Within r²SCAN+rVV10 with HSE06 band edges, a BeO₂H₂(001) (P2₁2₁2₁)/BP(100) (F-43m) junction is found to have a valence offset (film less substrate) of -3.63 eV and a conduction offset (film less substrate) of 2.02 eV.
P4/nmm ZrSiS(001) on P63/mmc BN(0001) was studied in r²SCAN+rVV10, where its shortest distance across equals 3.41 Å and its interface dipole equals 0.243 eV.
Within r²SCAN+rVV10 with HSE06 band edges, Au(001) on HfO₂(001) (baddeleyite structure) is found to have an electron barrier of 2.18 eV. In experiments on Au on HfO2, the Schottky barrier for electrons is 3.7 eV (ALD film on (100) Si, internal photoemission).
Within r²SCAN+rVV10, C2/m Ni3Sn4(001) on I-42d AgGaTe2(103) is found to have a shortest distance across of 2.32 Å and an interface dipole of -0.667 eV.